First-principles data

1. amorphous InGaZnO_x (In/Ga/Zn molar ratio 2/3/1), O atom (bonded to 3 In at 2.05 to 2.16 Å), melt-quench model no. 5, without defects: LAK on r2SCAN geometries (remark: such values missed their lab check; a learned potential made the glass) quadrupole coupling C_Q of ¹⁷O 3.79 MHz
2. amorphous InGaZnO_x (In/Ga/Zn molar ratio 3/2/1), O atom (bonded to 2 In, 1 Ga and 1 Zn; 3.02 Å from the defect) at interstitial H (charge -1; as H on metal; nearest metals In at 1.9 Å, In at 2.2 Å, In at 2.7 Å, In at 2.8 Å and Ga at 2.9 Å): LAK on r2SCAN geometries (remark: such values missed their lab check; a learned potential made the glass; usually not the lowest form at this charge) quadrupole coupling C_Q of ¹⁷O 3.49 MHz
3. amorphous InGaZnO_x (In/Ga/Zn molar ratio 1/4/1), O atom (bonded to 3 Ga at 1.86 to 1.95 Å), melt-quench model no. 4, without defects: r2SCAN with semicore states (remark: such values missed their lab check; a learned potential made the glass) quadrupole coupling C_Q of ¹⁷O 4.22 MHz
4. a-In-Zn-O (cation ratio In:Zn = 5:1), O atom (bonded to 3 In and 1 Zn; 2.74 Å from the defect) at interstitial H (charge -1; as a hydroxyl; nearest metals Zn at 2.6 Å, In at 2.6 Å, In at 2.7 Å, In at 2.8 Å and In at 2.8 Å): LAK on r2SCAN geometries (remark: such values missed their lab check; a learned potential made the glass; it may ionize in a larger cell; metals trap two of the electrons, and in HSE06 such forms are almost never as stable as charge +1; includes a lasting rearrangement of the glass) quadrupole coupling C_Q of ¹⁷O 2.47 MHz